DFT results

crystal & symmetry & case & method & remark & result \\
\hline
amorphous multicomponent oxide with In, Ga and Zn cations in a mole ratio of 3:1:2 & - & O atom (bonded to 2 In and 1 Zn; to 3 In and 1 Zn without the defect; 2.69 Å from the defect) at an O vacancy (charge +2; the missing O was bonded to 1 In, 1 Ga and 2 Zn; nearest metals Ga at 1.9 Å, In at 2.4 Å, Zn at 2.4 Å, Zn at 2.9 Å and Zn at 3.0 Å) & HSE06 on r²SCAN geometries & such values missed their lab check; a learned potential made the glass; includes a lasting rearrangement of the glass & quadrupole coupling C_Q of ¹⁷O -4.32 MHz \\
Si adatom on the Si-terminated C54 TiSi$_{2}$(111) surface & - & top atoms shifted to the lowest form found in the cut's own cell, with a the shortest axis and c the longest & r2SCAN meta-GGA & not checked against measurements; a lower path may exist; the path runs obliquely to this direction & Vineyard attempt frequency (along [-110]) 3.7 THz; magnitude of the saddle's imaginary frequency (along [-110]) 3.6 THz \\
isolated neutral Si–Ca diatomic system & - & lowest electronic state found, the interaction energy over the bare nuclei's repulsion & scalar-relativistic r²SCAN & not checked against measurements & screening function (1.6 Å apart) 0.00251; screening function (1.8 Å apart) 0.00122; screening function (2 Å apart) 0.000368; screening function (2.2 Å apart) -0.000303; screening function (2.4 Å apart) -0.000907 \\
V_O plus 2 N replacing 2 neighboring O, near the a-Al$_{2}$O$_{3}$/a-In$_{3}$GaZn$_{2}$O$_{8}$ heterointerface & - & 0.4 Å into the amorphous In3GaZn2O8 from interface 1 & HSE06 hybrid DFT & one site in one model & net spin moment (charge state +4) 2 μB; largest Hirshfeld spin of one atom, on N (charge state +4) 1.14 μB \\
diamond cubic silicon & Fd-3m, No. 227 & F-vacancy pair (F$_{\mathrm{i}}$–Vac$_{\mathrm{Si}}$), net spin 1 μB at charge 0 and 2 μB at charge -1 & DD-r²SCAN & a lower electronic state was found; the spin is unsure; such values missed their lab check & relaxation energy (charge 0, from the geometry of charge -1) 0.15 eV; Huang Rhys factor (charge 0, from the geometry of charge -1) 12; effective phonon energy (charge 0, along the 0/-1 configuration coordinate) 13 meV; relaxation energy (charge -1, from the geometry of charge 0) 0.19 eV; Huang Rhys factor (charge -1, from the geometry of charge 0) 13; effective phonon energy (charge -1, along the 0/-1 configuration coordinate) 15 meV \\
gaseous bis(tert-butyl)tellurium (Te(tBu)2) & - & Te atom (bonded to 2 C), isolated molecule & PBEsol ΔSCF on r²SCAN+rVV10 geometries & its lab check passed, but lacked some of these elements & core-level Te 3d5/2 binding-energy shift (relative to Te bonded to 2 C in gaseous TeEt2) -0.56 eV \\
amorphous Si2N2O with 1.7 NH2, 3.4 OH and 3.4 NH per nm² & - & reaction O-H* + BCl3 → O-BCl2* + HCl, 1.18 nm² cell, gas at 10 Pa & transition-state theory on HSE06-D3(BJ)//r²SCAN+rVV10 & r2SCAN+rVV10 missed its lab check on sticking probabilities; a lower path may exist; a proton moves first, over the path's highest saddle; includes a surface proton's move; its edge-sharing tetrahedra may be unusually reactive; one patch of a glass that a learned potential made; the adsorbed by-product has given its proton to another atom; the slab has a lower form & log10 of the net rate per site in s⁻¹, ignoring competing reactions (150 °C) 4.4; log10 of the net rate per site in s⁻¹, ignoring competing reactions (250 °C) 4.3; log10 of the net rate per site in s⁻¹, ignoring competing reactions (350 °C) 4.3; log10 of the net rate per site in s⁻¹, ignoring competing reactions (450 °C) 4.2 \\
wurtzite-structure AlN with 16.7% of its cation sites occupied by Sc & - & (0001) film at 0% biaxial strain, one quasi-random Al40Sc8N48 cell, lowest unconstrained path found for polarization reversal in 48 formula units & r²SCAN+rVV10 & not checked against measurements & switching barrier 77.8 meV per formula unit \\
the gas-phase dissociation NiI(NH2)⁺ (rearranged) → NiI + NH2⁺ & - & - & ωB97M-V//ωB97X-D3(BJ) & not checked against measurements; a ground state's spin is unsure & dissociation energy at 0 K 4.90 eV \\
rhenium at the Σ5 (310)[001] symmetric tilt grain boundary in bcc molybdenum & - & one solute atom per 0.78 nm² & r2SCAN meta-GGA & not checked against measurements & free-surface segregation energy from a substitutional site in bulk Mo (negative if bound) (solute left where the cleavage finds it) 0.05 eV \\
cubic MgO (magnesium oxide) & Fm-3m, No. 225 & Fe atom occupying a Mg lattice site, charge +1, 5 unpaired electrons, no free-carrier scattering & PBEsol (partly with r²SCAN force constants) + T-matrix and Boltzmann transport & the same calculation in r2SCAN missed its lab check on dopants that give free carriers; the defect's scattering is probably a little low; leaves out scattering by the defect's spin or reorientation & threshold defect concentration (lowering the lattice thermal conductivity at 300 K by 10%) 5e+19 cm⁻³; threshold defect concentration (lowering the lattice thermal conductivity at 300 K by 50%) 9.5e+20 cm⁻³ \\
cubic GaAs (gallium arsenide) & F-43m, No. 216 & As knock-on, bonded to 4 Ga, 144-atom cell at 0 K, kicked along [0.32 -0.48 1], 26° from pointing at a bonded neighbour, on a line that passes 1.1 Å from the Ga atom 2.2 Å ahead, one trajectory after a recoil of 17.2 eV & r²SCAN molecular dynamics & - & potential energy over the perfect crystal's (at 59.69 fs) 8.74 eV; potential energy over the perfect crystal's (at 90.6 fs) 12.41 eV; potential energy over the perfect crystal's (at 137.38 fs) 13.44 eV; potential energy over the perfect crystal's (at 204.88 fs) 14.18 eV; potential energy over the perfect crystal's (at 302.38 fs) 13.05 eV; potential energy over the perfect crystal's (at 452.38 fs) 10.64 eV \\
N at the coincidence interface of Cu(111) with Ta-terminated trigonal Ta2N(0001) & - & substituting on the most open Cu site, one solute atom per 0.72 nm², matched at 13:9 surface cells, rotated by 13.9°, Ta2N strained by -1.2% and -1.2% & r2SCAN meta-GGA & not checked against measurements; an idealized interface, with no sites tried inside the Ta2N; the solute relaxes over 1 Å off that site & segregation energy from an interstitial site in bulk Cu (negative if bound) -2.23 eV \\
gaseous NbS2 & - & name: niobium disulfide & r²SCAN-D4//ωB97X-D3(BJ) & not checked against measurements & vertical ionization energy 7.97 eV; adiabatic ionization energy 7.98 eV; vertical electron affinity 1.95 eV; adiabatic electron affinity 2.18 eV; anion vertical detachment energy 2.40 eV \\
the reaction SiCl2F* → SiClF* + Cl* on Si-terminated Mo3Si(110) & - & - & harmonic transition-state theory on optB88-vdW//rev-vdW-DF2 & the same calculation in rev-vdW-DF2 missed its lab check on barriers & log10 of the forward rate constant in s⁻¹ (200 °C) 9.0; log10 of the forward rate constant in s⁻¹ (300 °C) 9.7; log10 of the forward rate constant in s⁻¹ (400 °C) 10.2; log10 of the backward rate constant in s⁻¹ (300 °C, per site at unit coverages) 11.6 \\
non-crystalline In-Ga-Zn oxide with In, Ga and Zn in a 5:1:6 molar ratio & - & - & r2SCAN meta-GGA & a learned potential made the glass & share of O atoms with coordination number 3 24 %; share of O atoms with coordination number 4 75 %; share of O atoms with coordination number 5 1 %; share of O atoms with coordination number 6 0 % \\